compound, system, theory, remark, result
vacant O site near the junction of Al2O3 with the (001) surface of Ge, "6.0 Å into the amorphous Al2O3 from interface 1, the upper (001) face of Ge against Al2O3, at a site bonded to 3 Al, Fermi level at the VBM of Ge, against O2 molecules", HISS, one site in one model; includes a wider rearrangement of the stack; not converged with the cell's size; a lower structure may be missing; not checked against measurements, formation energy of the defect with charge q = +2 1.39 eV
reaction Ir(C2H4)2(Cp)* → Ir(cyclo[CCHCHCHCH])(C2H4)2* + H* on Ir(111) precovered with 3.7 NH per nm², 1.61 nm² cell, harmonic transition-state theory on optB88-vdW//rev-vdW-DF2, "the same calculation in rev-vdW-DF2 missed its lab check on clean surfaces' barriers; the layer has a lower arrangement that the search missed; the layer rearranges into a lower form than its reference; the search may have missed a lower arrangement of the layer; may be too fast, as any rise to the separated fragments isn't counted", log10 of the forward rate coefficient in s⁻¹ at 200 °C 9.2; log10 of the forward rate coefficient in s⁻¹ at 300 °C 9.8; log10 of the forward rate coefficient in s⁻¹ at 400 °C 10.2